Calculated properties

ordered MoS₀.₇₅Se₁.₂₅ (space group P3m1, trigonal), ordered P3m1 structure with 30% unlike-atom pairs / PET-MAD-S 1.6+D3(BJ) (machine-learned potential) / E_rel (reference: P3m1 ordering, 15% unlike pairs): -1.607 meV per atom